DFT results

clean (100)-oriented TiN surface, Mo(CO)6 adsorbed on a full inhibitor layer of iodoethane (bound by EtI → C2H5* + I*; 1.7 per nm²), 1.78 nm² periodic slab model by r²SCAN+rVV10 (remark: its electronic state is in doubt) → closest approach of the molecule's O to any surface Ti atom 2.31 Å, height of the precursor's Mo relative to the undisturbed layer's topmost non-H atom 1.4 Å, sum of the Bader net atomic charges over the adsorbed molecule -0.12 e